{"formula": "monoclinic TiMo3S6Se2", "sg": "Pm", "case": "neutral molybdenum monovacancy (site 3 of 3), 24-atom simulation cell, with respect to the elemental phases", "xc": "HSE06+D3(BJ)", "remark": "doubtful: it includes the strain energy of another functional's geometry", "energy of formation [eV]": 6.7}